Calculated properties

Mg3Te2S (Cc) / DFT-HSE06 (remark: doubtful: it includes the strain energy of another functional's geometry) / formation energy referenced to the F-43m phases of MgTe and MgS 26.39 meV atom⁻¹